DFT results

crystal; system; functional; remark; harmonic frequency ω [cm⁻¹]
a-SiO2 with 4.1 surface OH sites per nm²; "band of the bend of OH bonded to Si (the highest in wavenumber of 3 such; one mode per cell) at the reacting site before the step O-H* + SiMe3(NMe2) → O-SiMe2(NMe2)* + CH4, 1.5 nm² surface cell"; rev-vdW-DF2; "such values missed their lab check in r2SCAN+rVV10; one small patch, and a learned potential made the glass"; 1143